Computed values

A (1 1 0)-oriented surface of Hg2CdSeS2 in Cmc2_1, #36 was studied in r²SCAN+rVV10, where its surface energy equals 0.34 J/m². Within r²SCAN+rVV10, Sr2PtGe in Cmcm is found to have a density of 7.37 g/cm³, an energy above competing phases of 64 meV/atom, a cohesive energy of 4.28 eV/atom and a states at Fermi level of 0.17 per eV per atom. Within r2SCAN, Na3CrF6 in P21/c is found to have a density of 3.22 g/cm³, an energy above competing phases of -40 meV/atom and a cohesive energy of 4.30 eV/atom. A (1 0 1)-oriented surface of Nb5GaSb2 in I4/mcm, #140 was studied in the study of adsorption in HSE06+D4 (starting from r²SCAN's structures), where its adsorption energy of O by HSE06+D4 equals -2.43 eV. Within HSE06, ZrVO4 in P2/c, #13 is found to have a theoretical least direct gap of 3.02 eV. BaSrLuBiO6 in Pc was studied in r2SCAN, where its bulk modulus equals 132 GPa. Within r²SCAN+rVV10, ScNiZn in Cmcm, #63 is found to have a magnetic moment of 0.00 μB per atom. Within HSE06, Ag2GaBO4 in I-4, #82 is found to have a theoretical least direct gap of 2.45 eV and a theoretical band gap with spin-orbit coupling of 2.03 eV. CsSnSe3 in P-1 was studied in r2SCAN, where its formation energy equals -0.82 eV per atom. ZnGa4Sb4Te in R3m, #160 was studied in r2SCAN, where its volume equals 28.8 Å³ per atom. Within r²SCAN+rVV10, In4(P2S6)3 in P21/c is found to have a density of 3.23 g/cm³, an energy above competing phases of -48 meV/atom and a cohesive energy of 3.61 eV/atom. As measured, it has a density of 3.24 g/cm³ (low-temperature monoclinic, single crystal). Ni3Si2O5(OH)4 in P31m, #157 was studied in the RPA on parting layers (on PBEsol's orbitals, with r²SCAN+U+rVV10's spacing and relaxation), where its exfoliation energy by the RPA equals 31.2 meV/Å². Within HSE06, CoAs2O6 in P-31m, #162 is found to have a theoretical least direct gap of 4.03 eV and a theoretical band gap with spin-orbit coupling of 3.98 eV. Sc5AsSe4 in I4/m, #87 was studied in r2SCAN, where its density equals 5.01 g/cm³, its energy above competing phases equals 14 meV/atom, its cohesive energy equals 5.11 eV/atom and its states at Fermi level equals 0.59 per eV per atom. A (10-10)-oriented surface of AlZr4N3 in P6_3/mmc, #194 was studied in r2SCAN (remark: on (10−10), next to Zr), where its barrier to splitting adsorbed H2O in r2SCAN equals 0.30 eV and its transition-state energy for splitting H2O in r2SCAN equals -0.534 eV. Sr4BiNbV6O22 in P1, #1 was studied in r2SCAN, where its volume equals 14.0 Å³ per atom. Cd31FeO16Te16 in C2, #5 was studied in r2SCAN, where its shear modulus equals 15 GPa and its Young's modulus equals 42 GPa. Hf3CuN in Cmcm, #63 was studied in r2SCAN, where its density equals 12.91 g/cm³, its energy above competing phases equals -40 meV/atom, its cohesive energy equals 6.56 eV/atom and its states at Fermi level equals 0.60 per eV per atom. Rb3(CO3)F in R-3c, #167 was studied in HSE06, where its theoretical band gap equals 5.39 eV. BaHoAgS3 in C2/m was studied in HSE06, where its volume equals 24.6 Å³ per atom. HgIn4Te3 in P2/c, #13 was studied in r²SCAN+rVV10, where its bulk modulus equals 40 GPa. Ba4Zr3TiO12 in I4mm was studied in r²SCANh, where its magnetic moment equals 0.00 μB per atom. Within r²SCAN+rVV10, a (1 1 -1)-oriented surface of CsSrAsTe3 in P2_1/c, #14 is found to have a surface energy of 0.30 J/m². Within r2SCAN, the (116) surface of Y3PtAg2 in P4/mmm is found to have a surface energy of 1.13 J/m².